Calculated properties

* NaCuHgGeS4 [C2, no. 5]: WC (remark: doubtful: it includes the strain energy of another functional's geometry) energy of mixing ΔE_mix (reference states: Na2HgGeS4 and Cu2HgGeS4, both in space group I-42m) 10.17 meV per atom
* Na3CuHg2Ge2S8 [C2, no. 5]: PBEsol energy of mixing ΔE_mix (reference states: Na2HgGeS4 and Cu2HgGeS4, both in space group I-42m) 27.86 meV per atom, orientationally averaged effective hole mass (harmonic average) 0.596 m_0